Computed values

We ran DFT-r2SCAN on Ra₂LuAsO₆ (No. 225) and found that its CBM effective mass is 0.36 mₑ.
We ran r²SCAN+rVV10 on Rb₃KTl₂Cl₆ (No. 12) and found that its hole effective mass at 17 degrees from the crystallographic a direction is 4.5 mₑ, its hole effective mass along [010] is 8.7 mₑ and its hole effective mass m_h* at 17° from the (001) normal is 12 mₑ.